First-principles data

[sX-LDA] Cs3K2AgSb2 [R-3m], -3.6% biaxial strain in the (10-10) plane: calculated lowest direct bandgap = 1.535 eV